Calculated properties

With PBEsol, we obtain for the band of the antisymmetric Si-H stretch of SiH2 bonded to two Ge (one mode per cell) at the reacting site after the step SiH2(g) → SiH2* (at neighbouring atoms of two dimers in one row (bare Ge and bare Ge)) on clean Si(001)-2×1 (2.4 nm² cell) (remark: the product may have lower forms) a mean length of the stretching bonds of 1.507 Å.
Calculations on the gas-phase reaction [Ba(NEtMe)2]2 → 2 Ba(NEtMe)2 with a collision-limit estimate on PBE0-D3(BJ) (remark: not checked against measurements) yield a log10 of an upper bound on the high-pressure rate constant in s⁻¹ (200 °C) of -1.7, a log10 of an upper bound on the high-pressure rate constant in s⁻¹ (300 °C) of 2.2 and a log10 of an upper bound on the high-pressure rate constant in s⁻¹ (400 °C) of 4.9.
With r2SCAN + T-matrix and Boltzmann transport, we obtain for Pb on Si's site in 3C-SiC [F-43m] (neutral) (remark: this method missed its lab check) a lattice thermal conductivity at 300 K (1e17 defects/cm³) of 499 W/(m K), a lattice thermal conductivity at 300 K (1e18 defects/cm³) of 470 W/(m K), a lattice thermal conductivity at 300 K (1e19 defects/cm³) of 368 W/(m K) and a lattice thermal conductivity at 300 K (1e20 defects/cm³) of 174 W/(m K).
Calculations on an In atom (bonded to 6 O at 2.09 to 2.24 Å) in a-InGaZnO4 (low density, 5.24 g/cc) (quenched sample no. 6, free of defects) with r2SCAN (remark: such values missed their lab check, which had only other elements; a learned potential made the glass) yield a quadrupole coupling C_Q of ¹¹⁵In of 145 MHz and a field-gradient asymmetry η of 0.39.
With r2SCAN, we obtain for an aluminum-site vacancy in Al8Mo3 [C2/m] (the 4i Al site whose nearest neighbor is Al at 2.68 Å, cell with β = 101°) a relaxation volume (220-site supercell) of -5.2 Å³ and a distance from the vacant site to the nearest Al atom of 2.50 Å.
With harmonic transition-state theory on RPBE//rev-vdW-DF2, we obtain for the reaction IrO(Cp)* → Ir(Cp)* + O* on Ir(111) (remark: the barrier may be far too high, as the path may not begin at the reactant's lowest pose) a log10 of the forward rate constant in s⁻¹ (200 °C) of 12.1, a log10 of the forward rate constant in s⁻¹ (300 °C) of 12.5, a log10 of the forward rate constant in s⁻¹ (400 °C) of 12.8 and a log10 of the backward rate constant in s⁻¹ (300 °C, per site at unit coverages) of 5.8.
With CCSD(T)//PBE0-D3(BJ), we obtain for the gas-phase reaction SnCl3(NHEt) → SnCl3 + NHEt (remark: not checked against measurements) a bond dissociation enthalpy at 298 K of 281.4 kJ/mol.
Calculations on gaseous V(O)Me3 (name: trimethyloxovanadium) with ωB97M-V without VV10//ωB97X-D3(BJ) (remark: not checked against measurements) yield a mean static electronic polarizability of 12.4 Å³.
With ωB97M-V//ωB97X-D3(BJ), we obtain for the breakup of the free negative ion RuOCl2⁻ into RuOCl⁻ and Cl fragments (remark: not checked against measurements) a dissociation energy at 0 K of 4.07 eV.
Calculations on the complex formed by a carbon-for-oxygen substitution and a tungsten-for-hafnium substitution in monoclinic HfO2 [P21/c] (charge -1, at a 4-fold site of O, C1 symmetry, local vibrational mode: the only one, mainly a stretch of W-C) with PBEsol at r2SCAN's lattice (remark: its lab check passed, but had no case like this) yield a harmonic wavenumber of 944 cm-1.
Calculations on MgO(100) (initially clean) + 2.8 HCl(ads) per nm² (surface unit cell of 1.41 nm²) with r2SCAN+rVV10 (remark: a rebuilt layer, which a real surface needn't reach) yield a mean Bader charge before the modification (surface O bonded to 1 H of the added atoms) of -1.74 e, a mean Bader charge after the modification (surface O bonded to 1 H of the added atoms) of -1.52 e, a mean length of the intact back bonds to Mg before the modification (surface O bonded to 1 H of the added atoms) of 2.104 Å and a mean length of the intact back bonds to Mg after the modification (surface O bonded to 1 H of the added atoms) of 2.150 Å.
With r2SCAN+rVV10, we obtain for anatase TiO2 co-doped with 1 Pb and 2 Ta on Ti sites per 8 formula units (space group P2, fully optimized lattice, most stable atomic arrangement found) (remark: not checked against measurements) a shortest lattice constant of 3.803 Å, a middle lattice constant of 3.803 Å, a longest lattice constant of 10.823 Å, a volume per formula unit of 39.12 Å³ and a largest displacement from an ideal site of 0.83 Å.
Calculations on an O atom (bonded to 4 Zn; 3.62 Å from the defect) at an O vacancy holding two H (charge +2; as one H on metal and a hydroxyl; the missing O was bonded to 2 Ga and 1 Zn; nearest metals Ga at 1.8 Å, Zn at 1.9 Å, Ga at 2.0 Å, Ga at 3.2 Å and Ga at 3.4 Å) in amorphous In-Ga-Zn oxide (In:Ga:Zn = 1:1:4) with r2SCAN (remark: such values missed their lab check; a learned potential made the glass) yield a quadrupole coupling C_Q of ¹⁷O of 2.77 MHz and a field-gradient asymmetry η of 0.87.
With HSE06 on r2SCAN geometries, we obtain for an O atom (bonded to 2 In and 1 Ga; 3.31 Å from the defect) at an O vacancy (charge 0; the missing O was bonded to 3 In and 1 Ga; nearest metals In at 1.4 Å, Ga at 2.1 Å, In at 2.3 Å, In at 2.6 Å and Zn at 3.3 Å) in a-InGaZnO (In:Ga:Zn = 3:2:1) (remark: such values missed their lab check; a learned potential made the glass; it may ionize in a larger cell) a quadrupole coupling C_Q of ¹⁷O of 5.87 MHz.
Calculations on the reaction Ge2H6(g) + H* → GeH3* + GeH4(g) (exchange with a surface group; the molecule's Ge atom gives one of its own H atoms to the leaving group, and takes the surface's) at a surface Si atom on Si(001)-(2×1):H with a single Ge atom directly beneath the reaction site (surface cell area 2.36 nm²) with ωB97M-V//r2SCAN+rVV10 (remark: not checked against measurements) yield an adsorption energy before reaction (negative if bound) of -0.49 eV, a reaction energy (from the separated reactants to the separated products) of -0.16 eV, a reaction energy (from the separated reactants to the adsorbed products, before desorption) of -0.33 eV and a desorption energy of the gaseous product of 0.18 eV.
With LAK on r2SCAN geometries, we obtain for an O atom (bonded to 2 Ga and 1 Zn; 3.67 Å from the defect) at an O vacancy holding one H (charge +1; as H on metal; the missing O was bonded to 3 Ga and 1 Zn; nearest metals Ga at 1.8 Å, Ga at 2.2 Å, Ga at 2.3 Å, Zn at 2.3 Å and Ga at 2.9 Å) in a-InGaZnO (In:Ga:Zn = 1:3:2) (remark: such values missed their lab check; a learned potential made the glass) a quadrupole coupling C_Q of ¹⁷O of 5.20 MHz.